Mg2Pd5Hg2Zn (P4/mmm) by r²SCAN -> magnetic moment 0.0 μ_B/atom
ThGeTe4 (Cmc21) by a calculation of effective masses (r²SCAN on HSE06+D3's structure, without spin-orbit coupling) -> average hole effective mass 1.16 mₑ, electron density-of-states effective mass 0.35 mₑ, effective electron mass m_n* in the direction of lowest mass 0.29 mₑ, electron effective mass in the heaviest direction 0.51 mₑ, interband spacing to the next-higher band at the electron band edge 0.19 eV, valence-band DOS effective mass 1.66 mₑ
Ge4HBr3·2H2O (P1) by HSE06 -> calculated energy band gap 1.3 eV
FeIr3 (Cmmm) by r²SCAN, from the Fermi surface -> ⟨ω_p⟩ 5.86 eV